Computed values

We ran DFT (r2SCAN) on the (201) surface of Mg2CoH5 (P4/nmm) (ending in 2 H (out of CoH4) over half a plane of Mg, CoH2 (out of CoH4) and Mg2H2) and found that its computed E_gap at the surface is 0.39 eV.